DFT results

When Si-site Ni at the commensurate tetragonal WSi2(110)/TiN(111) heterointerface, Ti-terminated on the TiN side (most compressed Si site, solute density 1/0.71 nm⁻², coincidence cell 4:9, twist 0.2°, ε(TiN) = 1.2%, 0.4%) is calculated with DFT (r2SCAN) (remark: not checked against measurements; an idealized interface, with no sites tried inside the TiN), the E_seg vs. substitutional solute in bulk WSi2 (E_seg < 0: segregation favored) is -0.24 eV.